First-principles data

1. CuPd<sub>2</sub>Sb (space group #187): PBEsol theoretical density 9.309 g cm⁻³, ⟨d<sub>NN</sub>⟩ 2.616 Å, a-axis lattice constant 3.895 Å, cell parameter along the c axis 5.407 Å, mean distance between the antimony site and the 6 closest atoms 2.640 Å
2. HfN (space group #194), -2% biaxial strain in the (0001) plane: PBE frequency of the lowest Γ-point optical mode (negative values denote imaginary frequencies) 130.2 1/cm
3. Al<sub>2</sub>CS (space group #156): MACE-MPA-0 (machine-learned potential) E<sub>f</sub> -0.55 eV atom⁻¹
4. S<sub>2</sub>Se<sub>3</sub>TeZn<sub>6</sub> (space group #8), -2.4% uniaxial strain along [010]: PBEsol strain energy per atom 3.478 meV/atom, tension-positive uniaxial stress -2.055 GPa
5. HfO<sub>8</sub>Zr<sub>3</sub> (space group #38), +1% biaxial strain in the (010) plane, other dimensions held: rSCAN effective mass of electrons 0.89 m0
6. Cd<sub>2</sub>SSe (space group #156): LDA frequency of the lowest Γ-point optical mode (negative values denote imaginary frequencies) 34.78 1/cm
7. BiNa<sub>2</sub>O<sub>4</sub>Sb (space group #1): RPBE+D3 (remark: doubtful: it includes the strain energy of another functional's geometry) total energy with respect to the C2 configuration with 100% unlike-atom pairs 6.291 meV/atom
8. C<sub>2</sub>PbSi (space group #156): SevenNet-l3i5 (machine-learned potential) cell volume per atom 14.2 Å^3/atom
9. AgIn (space group #123), +3.6% biaxial strain in the (001) plane: r2SCAN+D4 (remark: doubtful) average v<sub>F</sub> 11.72 10⁵ m/s, strain energy per atom 14.57 meV/atom
10. AlBN2 (space group Amm2): rev-vdW-DF2 cell volume per atom 10.6 Å^3/atom
11. Zr2TaNb2N5 (space group R3m): PET-MAD-S 1.6 (machine-learned potential) cell volume per atom 11.4 Å^3/atom
12. MoWS4 (space group P21/c), at 5 GPa: PBE cell volume per atom 16.8 Å^3/atom